Simulation summary

| crystal | symmetry | case | method | remark | work function Φ [eV] |
|---|---|---|---|---|---|
| Cu3Ir | P6_3/mmc, #194 | (10-10)-oriented surface, 9.0 Å thick film | r²SCAN | - | 4.88 |
| MoNb4 | - | thin (110)-oriented layer, thickness ≈ 10 Å, indexed as {310} in the underlying cubic cell | HSEsol | - | 3.76 |
| V5Ru2 | C2/m | (100) surface, 13.9 Å film | r2SCAN+SOC | - | 3.98 |
| RuMgAs | P-62m, #189 | (10-10)-oriented surface, 17.3 Å thick film | DFT-LDA | - | 4.43 |
| Ag3Cu4 | I4/mmm | (100) surface, 5.7 Å film | DFT-LDA | doubtful: the cells may differ in a second way, such as a distortion that only some of them made, so their differences needn't come from the stated change | 4.50 |
| Zn3Rh2Ca4 | C2/m, #12 | (001)-oriented surface, 13.1 Å thick film | GGA-PBEsol | - | 2.81 |
| B2 PtSc | Pm-3m, #221 | (110)-oriented surface, 6.9 Å thick film | rev-vdW-DF2 | - | 3.93 |
| W8V | I4/mmm, #139 | (110)-oriented surface, 19.9 Å thick film | HSEsol | - | 4.97 |
| Ag3Au4Pd | I4/mmm, #139 | (100)-oriented surface, 10.1 Å thick film | HSE | - | 4.71 |
| PtCoZr4 | P4/mcc, #124 | (101)-oriented surface, 6.2 Å thick film | r²SCAN | - | 3.62 |
| InNiPtHf | F-43m, #216 | (110)-oriented surface, 9.0 Å thick film | r²SCAN | - | 4.24 |
| Ru3Sc4Si | - | thin (110)-oriented layer, approximately 9 Å thick, indexed in the ordered unit cell, with Os on the outermost Ru sites | GGA-PBEsol | - | 4.29 |
| Mo4Nb5 | I4/mmm, #139 | (110)-oriented surface, 13.6 Å thick film | HSE | - | 4.60 |
| Ta3WMo2 | - | (100) film, about 9 Å thick (on the ordered crystal's own axes), with Ru for the outermost Mo | GGA-PBEsol | - | 4.66 |
| Au2Bi3 | P63/mmc | (0001) surface, 20.0 Å film | rMGGAC | - | 4.21 |
| TaCo2Al5 | I4/mmm | (100) surface, 5.8 Å film | r²SCAN | - | 4.63 |
| Ni3PdCo | Cm, #8 | (010)-oriented surface, 5.1 Å thick film | HSE | doubtful: the cells may be in different spin or electronic states, so their differences needn't come from the stated change | 4.14 |
| Al3CuPd4 | P4/mmm, #123 | (110)-oriented surface, 4.3 Å thick film | r2SCAN+SOC | - | 4.71 |
| L12-ordered Pt3Cr | - | (311)-oriented surface, 3.5 Å thick film | GGA-PBEsol | - | 5.04 |
| InPdCa4 | C2/c, #15 | (001)-oriented surface, 5.6 Å thick film | GGA-PBEsol | - | 2.76 |
| Ni3Ag3Sn2 | R-3m | (11-20) surface, 4.3 Å film | r2SCAN+rVV10 | - | 4.30 |
| CoMnCrSi | F-43m, #216 | (110)-oriented surface, 5.9 Å thick film | GGA-PBEsol | doubtful | 4.81 |
| ScSrP | P4/nmm, #129 | (100)-oriented surface, 22.9 Å thick film | HSE03 | - | 3.12 |
| VTi3C2N2 | Cm, #8 | (010)-oriented surface, 4.5 Å thick film | HISS | - | 3.74 |